{"formula": "α-cristobalite SiO2(101) with 4.9 single silanols per nm²", "case": "N atom (in C2H8NSi; bonded to H, C and Si; accepting an H bond from O, donating an H bond to O) of the adsorbed product of the step O-SiH2(NEt2)* → O-SiH2(NHEt)* + CH2=CH2 (earlier: SiH2(NEt2)2 binds at O-H and loses NEt2 as HNEt2), coverage 0.61 per nm²", "xc": "r2SCAN+rVV10", "remark": "the product may have lower forms", "bonded N–H distance [Å]": 1.02, "bonded N–C distance [Å]": 1.48, "bonded N–Si distance [Å]": 1.74, "H···acceptor distance of the hydrogen bond accepted from O [Å]": 1.68, "r(H···O) as hydrogen-bond donor [Å]": 2.22, "height above the topmost non-hydrogen atom of the adsorbate-free surface [Å]": 1.2}
{"formula": "bare Ru(0001)", "case": "N atom (bonded to 2 H, and to 2 Ru of the surface) of intact adsorbed NH2, coverage 0.99 per nm²", "xc": "r2SCAN+rVV10", "bonded N–H distance [Å]": 1.02, "N–Ru(surf) bond length [Å]": 2.11, "height above the topmost non-hydrogen atom of the adsorbate-free surface [Å]": 1.7}
{"formula": "clean AlN(10-10)", "case": "surface N atom (bonded to H and 3 Al; level with the adsorbate-free surface's top heavy atom) beside reacted EtSH (split into C2H5S (on Al) and H (on N)), areal coverage of 1.08 per square nanometer", "xc": "r2SCAN+rVV10", "remark": "other products may be lower", "bonded N–H distance [Å]": 1.02, "N-Al bond length (min) [Å]": 1.89, "largest bond length d(N–Al) [Å]": 1.91}
{"formula": "amorphous Al2O3 with 7.2 OH per nm²", "case": "N atom (in a molecule with no bond to the surface; bonded to H and 2 C; donating an H bond to O) of intact adsorbed pyrrole, coverage 0.90 per nm²", "xc": "r2SCAN+rVV10", "remark": "one small patch, and a learned potential made the glass; the surface is metastable, as it has a lower form; a bond of the surface opens", "bonded N–H distance [Å]": 1.03, "N-C bond length (min) [Å]": 1.36, "largest bond length d(N–C) [Å]": 1.37, "r(H···O) as hydrogen-bond donor [Å]": 1.88, "height above the topmost non-hydrogen atom of the adsorbate-free surface [Å]": 0.2}
{"formula": "bare W(110) slab", "case": "N atom (in C6H6N; bonded to H and C, and to 2 W of the surface) of the adsorbed product of the step aniline → NHPh* + H* (aniline dissociates at a bond to H), areal coverage of 0.88 per square nanometer", "xc": "r2SCAN+rVV10", "remark": "the product may have lower forms", "bonded N–H distance [Å]": 1.02, "bonded N–C distance [Å]": 1.46, "shortest N–W_surf bond distance [Å]": 2.11, "d_max(N–W_surf) [Å]": 2.35, "height above the topmost non-hydrogen atom of the adsorbate-free surface [Å]": 1.8}
{"formula": "β-Si3N4(0001) surface with 6.0 NH2 and 6.0 NH groups per nm²", "case": "surface N atom (bonded to 2 H and Si, and to Si of the adsorbate; level with the adsorbate-free surface's top heavy atom) beside intact adsorbed SiH2I2, areal coverage of 0.67 per square nanometer", "xc": "r2SCAN+rVV10", "bonded N–H distance [Å]": 1.02, "bonded N–Si distance [Å]": 1.81, "surface–adsorbate N–Si bond length [Å]": 1.97}
{"formula": "silicon (100) surface (2×1) whose dimers each carry one hydrogen atom and one OH group, with all the groups on the same side of the row", "case": "N atom (in C12H33HfN4; bonded to H, 2 C and Hf) of reacted Hf(NEtMe)4 (turned into C12H33HfN4 (with H from the slab, on O)), areal coverage of 0.42 per square nanometer", "xc": "r2SCAN+rVV10", "remark": "other products may be lower", "bonded N–H distance [Å]": 1.02, "N-C bond length (min) [Å]": 1.47, "largest bond length d(N–C) [Å]": 1.48, "bonded N–Hf distance [Å]": 2.41, "height above the topmost non-hydrogen atom of the adsorbate-free surface [Å]": 1.9}
{"formula": "Si-terminated bare CoSi2(111) surface (outermost trilayer Si-Co-Si)", "case": "N atom (in C8H21N2Si; bonded to H, C and Si) of reacted SiH2(NHtBu)2 (split into C8H21N2Si (on Co and Si) and H (on Co and Si)), areal coverage of 0.91 per square nanometer", "xc": "r2SCAN+rVV10", "remark": "other products may be lower", "bonded N–H distance [Å]": 1.01, "bonded N–C distance [Å]": 1.48, "bonded N–Si distance [Å]": 1.71, "height above the topmost non-hydrogen atom of the adsorbate-free surface [Å]": 2.8}